DFT results

compound, symmetry, theory, result
BAlN2, R3m, PET-OMAD-S (machine-learned potential), Hill-averaged shear modulus GH 150.4 GPa; VRH-averaged elastic modulus E 376.7 GPa; elastic constant C11 459.8 GPa; elastic constant C12 165.5 GPa; elastic constant C13 91.34 GPa; elastic constant C33 677.2 GPa
CoPtGeSi, Pmc21, MACE-MPA-0 (machine-learned potential), "Hill-averaged shear modulus GH 75.57 GPa; VRH-averaged elastic modulus E 198.2 GPa; polycrystalline Poisson's ratio ν (Hill average) 0.311; speed of sound (longitudinal, polycrystalline) 5.152 km/s; polycrystalline shear wave velocity 2.697 km/s; Debye characteristic temperature from elastic data 371.1 K"
Ta2RhCo, P4/mmm, PET-OMat-S (machine-learned potential), Hill-averaged shear modulus GH 61.68 GPa; VRH-averaged elastic modulus E 168.9 GPa; elastic constant C11 291.9 GPa; elastic constant C12 148.0 GPa; elastic constant C13 185.8 GPa; elastic constant C33 328.3 GPa
CsGeSb, P3m1, BEEF-vdW, Hill-averaged shear modulus GH 12.88 GPa; VRH-averaged elastic modulus E 32.27 GPa; elastic constant C11 43.57 GPa; elastic constant C12 11.73 GPa; elastic constant C13 13.09 GPa; elastic constant C33 33.62 GPa
MgZn3Se2STe, Pm, PET-MAD-S 1.6 (machine-learned potential), "Hill-averaged shear modulus GH 25.47 GPa; VRH-averaged elastic modulus E 66.30 GPa; ω_max(Γ) of the simulation cell 316.8 1/cm; mixing enthalpy with respect to Amm2 MgZn3Se3Te and Amm2 MgZn3S3Te 7.924 meV atom⁻¹; polycrystalline Poisson's ratio ν (Hill average) 0.302; speed of sound (longitudinal, polycrystalline) 4.406 km/s"
MoSi5C6, P3m1, PET-OMAD-S (machine-learned potential), Hill-averaged shear modulus GH 133.1 GPa; VRH-averaged elastic modulus E 330.8 GPa; elastic constant C11 408.1 GPa; elastic constant C12 119.9 GPa; elastic constant C13 97.26 GPa; elastic constant C33 484.4 GPa
Li6TePo2, Immm, optB88-vdW, "Hill-averaged shear modulus GH 17.58 GPa; VRH-averaged elastic modulus E 42.58 GPa; ω_max(Γ) of the simulation cell 350.2 1/cm; polycrystalline Poisson's ratio ν (Hill average) 0.211; speed of sound (longitudinal, polycrystalline) 3.302 km/s; polycrystalline shear wave velocity 1.998 km/s"
Ga4BAs5, I-4m2, PET-OMat-S+D3(BJ) (machine-learned potential), Hill-averaged shear modulus GH 44.83 GPa; VRH-averaged elastic modulus E 112.5 GPa; elastic constant C11 143.4 GPa; elastic constant C12 32.12 GPa; elastic constant C13 51.58 GPa; elastic constant C33 129.7 GPa